| Crystal | Symmetry | System | Theory | Result |
|---|---|---|---|---|
| TiN/1.9-nm HfO₂/0.7-nm SiO₂ with 2 cap-plane Zr, 3 oxygen-plane N and 4 contact-plane Mo atoms | - | - | r2SCAN | V_GS(th) 0.403 V; 2D carrier density in the channel 4.26 10¹²/cm²; gate effective work function 4.61 eV |
| Pr2FeCoSi6 | P4mm | (111) surface, no spin | DFT (r2SCAN) | surface energy γ 1.5 J/m^2 |